Simulation summary

According to MACE-MPA-0 (machine-learned potential), Eu₂Rh₂Al₈Si₃Ge (I4mm) has a Hill-averaged shear modulus G_H of 46.90 GPa, an E_Hill of 118.2 GPa, a highest Gamma-point phonon wavenumber of the calculated cell of 452.5 cm⁻¹, an enthalpy of mixing ΔH_mix from the P4/mmm end members EuRhAl₄Si₂ and EuRhAl₄Ge₂ of 3.426 meV atom⁻¹, an isotropic Poisson ratio (VRH) of 0.261 and a polycrystalline P-wave velocity of 5.368 km s⁻¹.
According to PET-OMat-S (machine-learned potential), Hf₄Cu₁₁Ni (Cm) has a Hill-averaged shear modulus G_H of 47.29 GPa, an E_Hill of 127.3 GPa, a highest Gamma-point phonon wavenumber of the calculated cell of 218.1 cm⁻¹, an enthalpy of mixing ΔH_mix from the Pmmn end members HfNi₃ and HfCu₃ of -1.261 meV atom⁻¹, an isotropic Poisson ratio (VRH) of 0.346 and a polycrystalline P-wave velocity of 4.301 km s⁻¹.
According to PET-OMat-S (machine-learned potential), HgMg₂Zn₂SeTe₄ (Cm) has a Hill-averaged shear modulus G_H of 15.97 GPa, an E_Hill of 42.07 GPa, a highest Gamma-point phonon wavenumber of the calculated cell of 283.4 cm⁻¹, an enthalpy of mixing ΔH_mix from the R3m end members HgZn₄SeTe₄ and HgMg₄SeTe₄ of 7.744 meV atom⁻¹, an isotropic Poisson ratio (VRH) of 0.318 and a polycrystalline P-wave velocity of 3.422 km s⁻¹.
At the EAM (force field) level, Ag₄Ni₅ (C2/m) shows a Hill-averaged shear modulus G_H of 33.19 GPa, an E_Hill of 90.41 GPa, a highest Gamma-point phonon wavenumber of the calculated cell of 275.7 cm⁻¹, an isotropic Poisson ratio (VRH) of 0.362, a polycrystalline P-wave velocity of 4.023 km s⁻¹ and a polycrystalline shear wave velocity of 1.870 km s⁻¹.
According to PBEsol, MgZnTe2 (Pmn21) has a Hill-averaged shear modulus G_H of 16.37 GPa, an E_Hill of 43.56 GPa, an isotropic Poisson ratio (VRH) of 0.330, a polycrystalline P-wave velocity of 3.715 km s⁻¹, a polycrystalline shear wave velocity of 1.870 km s⁻¹ and an elastic Debye temperature θ_D of 199.7 K.
At the PET-OMat-S (machine-learned potential) level, K₈Na₃Tl₁₃ (R-3m) shows a Hill-averaged shear modulus G_H of 8.02 GPa, an E_Hill of 20.62 GPa, an elastic tensor component C11 of 25.66 GPa, an elastic tensor component C12 of 10.66 GPa, an elastic tensor component C13 of 11.17 GPa and an elastic tensor component C33 of 27.37 GPa.
According to PET-OMat-S (machine-learned potential), SrCaB₄C₄ (I422) has a Hill-averaged shear modulus G_H of 84.89 GPa, an E_Hill of 207.5 GPa, a highest Gamma-point phonon wavenumber of the calculated cell of 1260 cm⁻¹, an enthalpy of mixing ΔH_mix from the I4/mcm end members SrB₂C₂ and CaB₂C₂ of 11.60 meV atom⁻¹, an isotropic Poisson ratio (VRH) of 0.222 and a polycrystalline P-wave velocity of 8.636 km s⁻¹.
At the PET-OMat-S (machine-learned potential) level, Fe₅CoNi₄ (P4/mmm) shows a Hill-averaged shear modulus G_H of 73.49 GPa, an E_Hill of 191.4 GPa, an elastic tensor component C11 of 301.0 GPa, an elastic tensor component C12 of 34.63 GPa, an elastic tensor component C13 of 135.0 GPa and an elastic tensor component C33 of 249.7 GPa.
According to PBEsol, Mg2CdO3 (P2/m) has a Hill-averaged shear modulus G_H of 83.12 GPa, an E_Hill of 211.0 GPa, an isotropic Poisson ratio (VRH) of 0.269, a polycrystalline P-wave velocity of 7.002 km s⁻¹, a polycrystalline shear wave velocity of 3.935 km s⁻¹ and an elastic Debye temperature θ_D of 590.2 K.
At the PET-OMat-S (machine-learned potential) level, Ir10CoNi (Cm) shows a Hill-averaged shear modulus G_H of 120.8 GPa, an E_Hill of 319.6 GPa, a highest Gamma-point phonon wavenumber of the calculated cell of 213.5 cm⁻¹, an enthalpy of mixing ΔH_mix from the Amm2 end members Ir₅Co and Ir₅Ni of 3.021 meV atom⁻¹, an isotropic Poisson ratio (VRH) of 0.323 and a polycrystalline P-wave velocity of 4.797 km s⁻¹.
According to SevenNet-0 (machine-learned potential), Hf₃Zr₅In₂Bi₂ (Imm2) has a Hill-averaged shear modulus G_H of 25.10 GPa, an E_Hill of 69.64 GPa, a highest Gamma-point phonon wavenumber of the calculated cell of 139.0 cm⁻¹, an enthalpy of mixing ΔH_mix from the Cmmm end members Hf₄InBi and Zr₄InBi of -0.147 meV atom⁻¹, an isotropic Poisson ratio (VRH) of 0.387 and a polycrystalline P-wave velocity of 3.725 km s⁻¹.
According to SevenNet-0 (machine-learned potential), MgZrRuRh (F-43m) has a Hill-averaged shear modulus G_H of 39.70 GPa, an E_Hill of 109.9 GPa, an elastic tensor component C11 of 204.2 GPa, an elastic tensor component C12 of 134.6 GPa, an elastic tensor component C44 of 43.31 GPa and an isotropic Poisson ratio (VRH) of 0.384.